{"compound": "trigonal Ag2 Sr1 Zn2 Zr1", "space_group": "P-3m1, No. 164", "method": "GAM", "formation energy per atom [eV per atom]": 0.06}